| formula | system | functional | remark | thermodynamic charge-state transition energy (+2/+1) measured from the valence band top of 4H-SiC [eV] | thermodynamic charge-state transition energy (+1/0) measured from the valence band top of 4H-SiC [eV] |
|---|---|---|---|---|---|
| C vacancy near the SiO2/4H-SiC interface, with SiO2 on both polar faces | 0.6 Å into the 4H-SiC from interface 2, the C face, (000-1), of 4H-SiC against SiO2, at a site bonded to 4 Si | TASK | one site in one model; the defect moves or rebonds away from this site; the same calculation in HSE06 missed its lab check | 1.15 | 1.64 |